Crystal & Case & Functional & Remark & Initial-state In 1s core-level binding energy shift relative to the In average in the defect-free film [eV] & Defect-induced initial-state shift in the In 1s binding energy of the same atom [eV] \\
\hline
amorphous In-Zn-O with In:Zn = 1:1 & In atom (bonded to 6 O; 3.07 Å from the defect) at interstitial H (charge +1; as a hydroxyl; nearest metals Zn at 2.4 Å, Zn at 2.6 Å, In at 2.6 Å, In at 2.8 Å and In at 3.0 Å) & r2SCAN & not checked against measurements; a learned potential made the glass; without the cell's charged background, about 0.2 eV higher per unit of positive charge; with the core hole its sign may differ & -0.66 & 0.18 \\
amorphous In-Ga-O with In:Ga = 2:1 & In atom (bonded to 5 O; to 6 O without the defect; 2.71 Å from the defect) at an O vacancy (charge 0; the missing O was bonded to 3 In and 1 Ga; nearest metals In at 1.7 Å, In at 2.0 Å, Ga at 2.2 Å, In at 2.7 Å and Ga at 3.3 Å) & r2SCAN & not checked against measurements; a learned potential made the glass; includes a lasting rearrangement of the glass; with the core hole its sign may differ & 0.29 & 0.27 \\
amorphous In-Ga-Zn oxide (In:Ga:Zn = 4:1:1) & In atom (bonded to 5 O and 1 H; to 6 O without the defect; 2.29 Å from the defect) at an O vacancy holding two H (charge +2; as one H on metal and a hydroxyl; the missing O was bonded to 2 In, 1 Ga and 1 Zn; nearest metals In at 1.6 Å, Ga at 2.4 Å, In at 2.5 Å, Zn at 2.8 Å and In at 3.7 Å) & r2SCAN & not checked against measurements; a learned potential made the glass; without the cell's charged background, about 0.2 eV higher per unit of positive charge; with the core hole its sign may differ & 0.11 & 0.26 \\
a-InGaZnO₄ & In atom (bonded to 5 O; 3.52 Å from the defect) at an O vacancy holding one H (charge +1; as H on metal; the missing O was bonded to 2 In and 1 Ga; nearest metals Ga at 1.9 Å, In at 2.1 Å, In at 2.7 Å, In at 3.5 Å and In at 3.6 Å) & r2SCAN & not checked against measurements; a learned potential made the glass; without the cell's charged background, about 0.2 eV higher per unit of positive charge; with the core hole its sign may differ & -0.14 & 0.09 \\